Zn2AlIn3Si2N8 in C2; LDA (remark: doubtful: it includes the strain energy of another functional's geometry); formation energy -1.01 eV/atom
Mg2Pb5Se7 in P-1, neutral Mg interstitial, 28-atom cell; HSE06; theoretical gap between filled and empty levels 0.000 eV
Sc₅AsSe₄ in Immm, neutral selenium-on-scandium antisite (Se_Sc) (site 2 of 3), supercell size: 30 atoms; r²SCAN; mean outward shift of the defect site's first shell of neighbours 0.237 Å; largest shift of a host atom 0.594 Å
RbKSb₂S₄ in C2, (100) surface plane, 19.0 Å thick; HSE06; theoretical band gap 2.44 eV
La₆SnSb in P4/mmm, neutral vacant tin site (Va_Sn), 32-atom supercell, elemental reference states; PBEsol; formation energy 3.60 eV
C11b Ti₂Pd; PBEsol; density of states within about 0.4 eV of the Fermi level 0.763 states/eV per atom
simple cubic polonium, (111) surface plane, 11.4 Å thick; PBEsol (remark: doubtful); work function 5.05 eV
Hf5CN4 in C2/m; PBEsol (remark: without LO-TO splitting); highest zone-center phonon frequency 631 cm-1
BaSr₂Zn₄ in Immm; r²SCAN; formation energy -0.19 eV/atom
PbCd₂Se₃ in C2/c, neutral fluorine interstitial (Fᵢ), 36-atom supercell, elemental reference states; PBEsol (remark: doubtful); formation energy -1.78 eV
potassium tin tribromide (KSnBr₃) in Cmcm, (100) surface plane, 6.4 Å thick; r²SCAN; ionization energy 4.28 eV
RhAg₃Zn₄ in P4/mmm; HISS; density of states within about 0.2 eV of the Fermi level 0.199 states/eV per atom
Nb₂Pd₉Zn in P4/mmm, neutral vacant palladium site (Va_Pd) (site 2 of 4), 24-atom supercell, elemental reference states; r²SCAN+D3(BJ); formation energy 2.44 eV
Na₂GeS₃ in P2₁/c, gallium atom occupying a germanium lattice site (Ga_Ge), doped with 25% gallium; r²SCAN; net spin moment of the cell 0.944 μB; largest spin moment on one atom 0.309 μB
ZrNi₅B₂ in Immm, (100) surface plane, 6.7 Å thick; r²SCAN; mean distance to the nearest neighbour 2.060 Å; distance between the film's outermost nuclei 5.119 Å; shortest distance between two atoms 1.970 Å
Mn₂FeSi in I4/mmm, arsenic atom occupying a silicon lattice site (As_Si), substitution level 1/8; PBEsol (remark: doubtful); density of states within about 0.4 eV of the Fermi level 0.874 states/eV per atom; spin polarisation near the Fermi level 74.29 %; net spin moment of the cell 17.05 μB; largest spin moment on one atom 2.438 μB